At the rSCAN level, ordered Ta₀.₅Nb₀.₅Ni (P4/mmm, No. 123) (at the lattice parameters of TaNbRu₂) shows a density of states within about 0.2 eV of the Fermi level of 1.337 states/eV per atom and a mean Fermi velocity of 2.540 10⁵ m/s. According to vdW-DF3-opt1, TaNb2Mo (Immm) has a density of states within about 0.2 eV of the Fermi level of 0.920 states/eV per atom and a mean Fermi velocity of 4.940 10⁵ m/s.